Simulation summary

We ran LAK ΔSCF on r2SCAN geometries on the nearest metal to an H on metal at interstitial H (charge -1) in amorphous In-Ga-Zn oxide (In:Ga:Zn = 5:1:3) (remark: not checked against measurements; a learned potential made the glass; some sites include a lasting rearrangement of the glass; most sites probably have a lower form) and found that its scatter (1σ) of the core-level In 3d binding-energy shift (over 9 sites where that is In) is 0.20 eV and its scatter (1σ) of the core-level Zn 2p binding-energy shift (over 7 sites where that is Zn) is 0.15 eV. When the metal atom (of those within 4 Å) whose 1s level changes most at an O vacancy (charge +2) in amorphous indium zinc oxide with an atomic In:Zn ratio of 5:1 is calculated with LAK ΔSCF on r2SCAN geometries (remark: not checked against measurements; a learned potential made the glass; some sites aren't minima in HSE06; some sites include a lasting rearrangement of the glass), the scatter (1σ) of the core-level In 3d binding-energy shift (over 7 sites where that is In) is 0.26 eV. When a metal with a share of the trapped electrons at interstitial H (charge -1; with two electrons trapped on metals) in non-crystalline In–Ga–Zn oxide with [In]:[Ga]:[Zn] = 3:1:2 is calculated with HSE06 ΔSCF on r2SCAN geometries (remark: not checked against measurements; a learned potential made the glass; most sites may ionize in a larger cell; some sites aren't minima in HSE06; some sites include a lasting rearrangement of the glass; most sites are probably less stable than at charge +1), the scatter (1σ) of the core-level In 3d binding-energy shift (over 28 sites where that is In) is 0.35 eV. We ran LAK ΔSCF on r2SCAN geometries on the metal atom (of those within 4 Å) whose 1s level changes most at an O vacancy (charge +2) in melt-quenched amorphous InGaZnO4 (quench rate 3 K/ps) (remark: not checked against measurements; a learned potential made the glass; some sites include a lasting rearrangement of the glass) and found that its scatter (1σ) of the core-level In 3d binding-energy shift (over 11 sites where that is In) is 0.28 eV and its scatter (1σ) of the core-level Zn 2p binding-energy shift (over 11 sites where that is Zn) is 0.28 eV. We ran r2SCAN ΔSCF on the nearest metal to an H on metal at an O vacancy holding one H (charge +1) in amorphous In-Ga-Zn oxide (In:Ga:Zn = 3:2:1) (remark: not checked against measurements; a learned potential made the glass; some sites include a lasting rearrangement of the glass) and found that its scatter (1σ) of the core-level In 3d binding-energy shift (over 5 sites where that is In) is 0.35 eV. We ran LAK ΔSCF on r2SCAN geometries on a metal with a share of the trapped electrons at an O vacancy holding one H (charge -1; with two electrons trapped on metals) in amorphous indium gallium oxide with an atomic In:Ga ratio of 1:2 (remark: not checked against measurements; a learned potential made the glass; some sites may ionize in a larger cell; most sites are probably less stable than at charge +1) and found that its scatter (1σ) of the core-level In 3d binding-energy shift (over 8 sites where that is In) is 0.42 eV. We ran r2SCAN ΔSCF on a metal with a share of the trapped electrons at interstitial H (charge -1; with two electrons trapped on metals) in amorphous indium zinc oxide with an atomic In:Zn ratio of 1:3 (remark: not checked against measurements; a learned potential made the glass; most sites may ionize in a larger cell; some sites include a lasting rearrangement of the glass; most sites are probably less stable than at charge +1) and found that its scatter (1σ) of the core-level In 3d binding-energy shift (over 14 sites where that is In) is 0.19 eV and its scatter (1σ) of the core-level Zn 2p binding-energy shift (over 9 sites where that is Zn) is 0.27 eV. When a metal with a share of the trapped electrons at interstitial H (charge -1; with two electrons trapped on metals) in non-crystalline In–Ga–Zn oxide with [In]:[Ga]:[Zn] = 2:3:1 is calculated with LAK ΔSCF on r2SCAN geometries (remark: not checked against measurements; a learned potential made the glass; most sites may ionize in a larger cell; some sites include a lasting rearrangement of the glass; most sites are probably less stable than at charge +1), the scatter (1σ) of the core-level In 3d binding-energy shift (over 7 sites where that is In) is 0.28 eV.